First-principles data

1. excess Ca atom dissolved in fluorosilicate glass (SiOF) at 7% F, +2 charge state, Fermi level at the middle of the gap, averaged over supercells using the most stable site in each: HSE06 on r²SCAN geometries (remark: not checked against measurements; the glass is a bond-switching model) E<sub>sol</sub> vs. isolated Ca atom -4.13 eV
2. Si<sub>28</sub>B<sub>24</sub>N<sub>54</sub>C<sub>8</sub>H<sub>10</sub> model of amorphous SiBCN with 8 at.% hydrogen, reaction Si-N + H2 → Si-H + H-N of one molecule with one Si-N bond, at one 1.9 Å bond picked for a low product, with the attacked Si bonded to 3 N and 1 C, and the leaving N to 1 B and 2 Si at angles of 103° and 154° to the bond, with the molecule beside it, before it reacts: r²SCAN+rVV10 (remark: the glass is a bond-switching model; other bonds change too) r(Si_attacked–N_leaving) 1.96 Å, distance of the molecule's attacking hydrogen atom from the attacked silicon atom 2.31 Å, distance between the molecule's attacking and transferred hydrogen atoms 0.75 Å, N···H distance (leaving atom to transferred atom) 2.11 Å
3. protolytic elimination of HF from WF<sub>6</sub> + HCl to form WClF<sub>5</sub> in the gas phase: ωB97M-V//ωB97X-D3(BJ) (remark: this method missed its lab check on transition metals' reaction enthalpies) Δ<sub>r</sub>H(298 K) 44.1 kJ mol⁻¹, reaction Gibbs energy Δ<sub>r</sub>G at 100 °C and 1 bar 39.6 kJ mol⁻¹, reaction Gibbs energy Δ<sub>r</sub>G at 200 °C and 1 bar 38.4 kJ mol⁻¹, reaction Gibbs energy Δ<sub>r</sub>G at 300 °C and 1 bar 37.1 kJ mol⁻¹, reaction Gibbs energy Δ<sub>r</sub>G at 400 °C and 1 bar 35.9 kJ mol⁻¹
4. the gas-phase dissociative electron attachment e⁻ + La(iPrCp) → La + iPrCp⁻: r²SCAN-D4//ωB97X-D3(BJ) (remark: not checked against measurements; a ground state's spin is unsure; an atom's spin-orbit lowering may be too small) thermochemical threshold at 0 K 2.28 eV